First-principles data

HSE06 run on a-In-Ga-O (In:Ga = 3:1) containing an H_i defect, 1-Ga environment, 3-site mean (remark: a learned potential made the glass; probably too shallow; leaves out levels buried in the valence band; some of its traps are shallow in r2SCAN, and may ionise in a larger cell) finished: occupied Kohn-Sham level of H relative to the CBM, charge state -1 = -1.62 eV